Computed values

Formula, System, Theory, Remark, Result
"bare, unpassivated (001) surface of the C54 polymorph of TiSi2", "C atom (in C8H24N4Ta; bonded to 3 H and N; one of 7 alike) of reacted Ta(NMe2)5 (split into C8H24N4Ta (on Si and Ti) and C2H6N (on Ti)), surface concentration Γ = 0.64 nm⁻²", r²SCAN ΔSCF on r²SCAN+rVV10 geometries, "not checked against measurements; the thin slab distorts; the surface is metastable, as it has a lower form; other products may be lower", "C 1s XPS chemical shift vs. C bonded to 3 H and N in gas-phase Ta[N(CH3)2]5 (adsorbate-free surface work function added) -1.33 eV; initial-state part of the C 1s shift (relative to C bonded to 3 H and N in gaseous Ta(NMe2)5, after adding the adsorbate-free surface's work function) 0.58 eV"
"HfO2(-111) (monoclinic, fluorinated, F coverage 18.3 nm⁻²)", "C atom (bonded to 2 O and C) of intact adsorbed CF3COOH, surface concentration Γ = 0.76 nm⁻²", HSE06 ΔSCF on r²SCAN+rVV10 geometries, "not checked against measurements; the surface is metastable, as it has a lower form; a bond of the surface opens; less sure, as electrons probably drifted into a level that the hole pulls down", C 1s BE shift (reference: C attached to C and 2 O in CF3COOH vapor) 0.43 eV